Longitudinal speed of sound, by material and method

### KF (Fm-3m)
| source | value | notes |
|---|---|---|
| SevenNet-0 (machine-learned potential) | 4.214 km/s | calculated |
| DFT (PBE) | 4.631 km/s | calculated |
| rVV10 | 4.91 km/s | calculated |
| PBE+D3 | 4.72 km/s | calculated |
| r2SCAN meta-GGA | 4.82 km/s | calculated |
| experiment | 4.63 km/s | NaCl structure, polycrystal, derived from elastic constants and density, VRH average |

### Sr(NO3)2 (Pa-3)
| source | value | notes |
|---|---|---|
| r2SCAN meta-GGA | 4.31 km/s | calculated |
| experiment | 4.047 km/s | 293 K, Hill average of single-crystal elastic constants |
| experiment | 4.04 km/s | 298 K, Hill average of single-crystal elastic constants |

### fluorite ThO2
| source | value | notes |
|---|---|---|
| r2SCAN meta-GGA | 5.71 km/s | calculated |
| experiment | 6.02 km/s | 298 K |

### RbCoF3 (Pm-3m)
| source | value | notes |
|---|---|---|
| r2SCAN+U | 5.35 km/s | calculated |
| experiment | 5.286 km/s | perovskite (cubic), 295 K, Hill average from single-crystal constants, ultrasonic pulse |